Computed values

According to r2SCAN+U, the (100) surface of La1 Mn2 O5 (space group Pbam, no. 55) (top layer LaO$_{2}$, then MnO$_{2}$, from the bulk band edges) has an IP of 5.26 eV.

At the HSE06 level, the (101) surface of GeTe (germanium telluride) (space group Pnma, no. 62) (top layer Ge, then Ge, from the bulk band edges) shows an IP of 4.60 eV.

According to r2SCAN, the (001) surface of F1 Na1 O4 P1 Y1 (space group C2/m, no. 12) (top layer half a plane of Na$_{2}$O$_{2}$, then PO) has a surface formation energy of 0.72 J m-2.

According to HSE06, F on Te's site in CaLaAgTe3 (space group P21/m) (site 2e at 0.58 0.25 0.34) has a (0/1+) defect level above the top of the valence band of 1.23 eV and a (0/1+) defect level below the bottom of the conduction band of 0.03 eV.

At the r2SCAN level, the (001) surface of high-pressure clinoenstatite (MgSiO3) (space group C2/c) (ending in O over 2 O, from the bulk band edges) shows a CBM depth below vacuum of 1.88 eV.

According to HSE06, F on the S site (FS) in CuSCN (copper(I) thiocyanate) (space group P6$_{3}$mc, no. 186) (remark: further charges may be stable) has a (1-/0) defect level above the top of the valence band of 0.91 eV and a (1-/0) defect level below the bottom of the conduction band of 2.29 eV.

At the r2SCAN level, the (100) surface of GaNbO$_{4}$ (gallium niobate) (space group C2/m, no. 12) (top layer O, then Nb) shows an outward displacement of the outermost O atoms relative to the slab centre of -0.28 Å.

At the r2SCAN with HSE06 band edges level, Ti on Al's site in Ba3Al2F12 (space group Pnnm) shows a (0/1+) defect level above the top of the valence band of 4.49 eV, a (0/1+) defect level below the bottom of the conduction band of 4.72 eV, a (1-/0) defect level above the top of the valence band of 6.96 eV, a (1-/0) defect level below the bottom of the conduction band of 2.26 eV, a (3-/1-) defect level above the top of the valence band of 8.47 eV and a (3-/1-) defect level below the bottom of the conduction band of 0.74 eV.

According to HSE06, a substitutionally disordered alloy of Cu$_{2}$Zn$_{0.625}$Mg$_{0.375}$SiS$_{4}$ (space group Pmn2$_{1}$, no. 31) has a calculated energy gap including spin-orbit interaction of 2.75 eV and a calculated bandgap bowing coefficient b of 0.31 eV.

At the r2SCAN+rVV10 with HSE06 band edges level, Te on the Hg site (TeHg) in Hg1 Mg3 Te4 (space group P$\bar{4}$3m, no. 215) (under the most favorable growth conditions for the defect) (remark: further charges may be stable) shows a charge-state +3 formation energy (E$_{F}$ at the VB maximum) of 1.32 eV, a charge-state +2 formation energy (E$_{F}$ at the VB maximum) of 0.53 eV, a charge-state +1 formation energy (E$_{F}$ at the VB maximum) of 0.93 eV, a charge-state 0 formation energy (E$_{F}$ at the VB maximum) of 1.64 eV, a charge-state -1 formation energy (E$_{F}$ at the VB maximum) of 3.37 eV and a charge-state -2 formation energy (E$_{F}$ at the VB maximum) of 5.06 eV.

At the r2SCAN level, the (100) surface of Li2AgPb (space group F-43m) (ending in LiPb over LiAg and, on the other side, ending in LiAg over LiPb) shows an average surface formation energy of 0.79 J m-2 and a half the trace of the mean surface stress tensor (tensile positive) of 0.6 N/m.

According to r2SCAN with HSE06 band edges, a vacant Ge site (VGe) in MgGeN$_{2}$ (magnesium germanium nitride) (space group I$\bar{4}$2d, no. 122) (Δμ from equilibrium with the host's decomposition products) has a charge-state -3 formation energy (E$_{F}$ at the VB maximum) of 16.69 eV and a charge-state -4 formation energy (E$_{F}$ at the VB maximum) of 20.54 eV.

At the HSE06 level, Li vacancy in hexagonal Li2O2 (space group P63/mmc) (site 2c at 1/3 2/3 0.25) shows a (1-/0) defect level above the top of the valence band of 0.83 eV and a (1-/0) defect level below the bottom of the conduction band of 3.61 eV.

At the r2SCAN level, the (110) surface of Ba1 F4 H2 O2 Te1 (space group Pmn2$_{1}$, no. 31) (top layer half a plane of H$_{2}$F$_{2}$, then F, from the bulk band edges) shows an IP of 6.88 eV.

At the r2SCAN with HSE06 band edges level, Ca on the Y site (CaY) in tetragonal yttrium phosphate (under the most favorable growth conditions for the defect) (remark: further charges may be stable) shows a formation energy ΔE$_{f}$ with the Fermi level at the center of the bandgap of -1.00 eV.

At the r2SCAN level, F on the O site adjacent to F on the O site (FO–FO) in beta-gallium oxide shows an energy of the lowest-lying structure found with net charge +2 and pair distance 3.92 Å, referenced to the closest pair of 0.03 eV.